[HSE06] Ta₂AuSi (P4/mmm, #123) (remark: doubtful: the cell is unstable against strain in DFT): elastic modulus C11 = 344.2 GPa, elastic modulus C12 = 136.0 GPa, elastic modulus C13 = 148.1 GPa, elastic modulus C33 = 328.7 GPa, elastic modulus C44 = 101.4 GPa
[SevenNet-l3i5 (machine-learned potential)] Cs₂AuF (R3̄m, #166): elastic modulus C11 = 13.84 GPa, elastic modulus C12 = 15.22 GPa, elastic modulus C13 = 8.91 GPa, elastic modulus C33 = 20.51 GPa, elastic modulus C44 = 3.93 GPa
[PBEsol] InGa5ScP7 (R3m) (remark: doubtful: the cell is unstable against strain in DFT): elastic modulus C11 = 127.9 GPa, elastic modulus C12 = 55.88 GPa, elastic modulus C13 = 43.53 GPa, elastic modulus C33 = 155.5 GPa, elastic modulus C44 = -26.36 GPa
[MACE-MPA-0 (machine-learned potential)] VNb (P4/nmm, #129): elastic modulus C11 = 231.9 GPa, elastic modulus C12 = 135.2 GPa, elastic modulus C13 = 112.9 GPa, elastic modulus C33 = 237.9 GPa, elastic modulus C44 = -5.99 GPa
[PBEsol] HfPtRhIn (F-43m) (remark: doubtful: the cell is unstable against strain in DFT): elastic modulus C11 = 177.2 GPa, elastic modulus C12 = 197.2 GPa, elastic modulus C44 = 79.33 GPa
[PBEsol] LiBrF₂ (P6₃/mmc, #194) (remark: doubtful: the cell is unstable against strain in DFT): elastic modulus C11 = 44.48 GPa, elastic modulus C12 = 26.64 GPa, elastic modulus C13 = 20.81 GPa, elastic modulus C33 = 120.8 GPa, elastic modulus C44 = -27.93 GPa
[PET-MAD-S 1.6 (machine-learned potential)] Nb3Ru2Cu (P4/mmm) (remark: doubtful: the cell is unstable against strain in DFT): elastic modulus C11 = 202.0 GPa, elastic modulus C12 = 207.7 GPa, elastic modulus C13 = 172.4 GPa, elastic modulus C33 = 207.3 GPa, elastic modulus C44 = 50.20 GPa
[PET-MAD-S 1.6+D3(BJ) (machine-learned potential)] TlNa₂CuO₂ (I4mm, #107) (remark: doubtful: the cell is unstable against strain in DFT): elastic modulus C11 = 81.97 GPa, elastic modulus C12 = 31.88 GPa, elastic modulus C13 = 43.86 GPa, elastic modulus C33 = 90.04 GPa, elastic modulus C44 = -7.38 GPa
[MACE-MPA-0 (machine-learned potential)] TiPdNiGa (F4̄3m, #216): elastic modulus C11 = 142.2 GPa, elastic modulus C12 = 150.7 GPa, elastic modulus C44 = 62.93 GPa
[MACE-MPA-0 (machine-learned potential)] Al₂STe₂ (I4₁md, #109) (remark: doubtful: the cell is unstable against strain in DFT): elastic modulus C11 = 39.13 GPa, elastic modulus C12 = 22.82 GPa, elastic modulus C13 = 9.02 GPa, elastic modulus C33 = 35.57 GPa, elastic modulus C44 = 11.26 GPa
[PBEsol] Ba2MgAl2O6 (R-3m) (remark: doubtful: the cell is unstable against strain in DFT): elastic modulus C11 = 207.3 GPa, elastic modulus C12 = 73.47 GPa, elastic modulus C13 = 27.84 GPa, elastic modulus C33 = 120.3 GPa, elastic modulus C44 = -30.52 GPa
[optB88-vdW] Sr₂CN₂F₂ (P3̄m1, #164): elastic modulus C11 = 103.4 GPa, elastic modulus C12 = 48.44 GPa, elastic modulus C13 = 56.03 GPa, elastic modulus C33 = 130.9 GPa, elastic modulus C44 = -0.16 GPa
[SevenNet-l3i5 (machine-learned potential)] Ir2AlSi (Fm-3m) (remark: doubtful: the cell is unstable against strain in DFT): elastic modulus C11 = 201.7 GPa, elastic modulus C12 = 247.7 GPa, elastic modulus C44 = 15.34 GPa
[PET-OMAD-S (machine-learned potential)] MgAu₂Sn (P4/mmm, #123): elastic modulus C11 = 108.3 GPa, elastic modulus C12 = 58.84 GPa, elastic modulus C13 = 86.37 GPa, elastic modulus C33 = 113.1 GPa, elastic modulus C44 = 18.51 GPa
[PET-OMat-S (machine-learned potential)] CuGa7 (Fm-3m): elastic modulus C11 = 58.61 GPa, elastic modulus C12 = 59.45 GPa, elastic modulus C44 = 3.62 GPa
[EAM (force field)] TiCuAl₃ (P3m1, #156): elastic modulus C11 = 37.07 GPa, elastic modulus C12 = 78.44 GPa, elastic modulus C13 = 48.93 GPa, elastic modulus C33 = 105.2 GPa, elastic modulus C44 = 4.84 GPa